Formula, Space group, Case, Theory, Remark, Calculated band gap [eV]
Al3P2As, Imm2, -0.8% biaxial strain in the (001) plane, HSE06 hybrid DFT, -, 2.09
FeNi3S4, P-43m, -, r²SCAN+rVV10, doubtful, 0.00
SrPt3Cu2, "P6/mmm, hexagonal", -, HSE12s+SOC, -, 0.00
Sr2CaO3, "P-3m1, trigonal", (0001) in-plane biaxial strain of -1%, HLE17, -, 4.32
PbCl4, "C2/c, monoclinic", under 1.5 GPa pressure, DD-r²SCANH, -, 3.73
Mg3Zn3S2Se2Te2, "C2, monoclinic", -, DFT (PBEsol), -, 1.36
In3Ga4P4As3, "R3m, rhombohedral", -, HSE06 hybrid DFT, -, 0.91
AlB3N4, "P-43m, cubic", "+3% [111] uniaxial strain, lateral dimensions fixed", CAM-B3LYP, -, 8.27